{"formula": "NbMoBr6Cl4", "sg": "P1", "xc": "r²SCAN+U+rVV10", "effective density of states at the valence band edge at room temperature [cm⁻³]": 2.6e+20, "spacing between the uppermost valence band and the next one of like spin [eV]": 0.31, "ΔE to VB top of opposite spin [eV]": 0.36}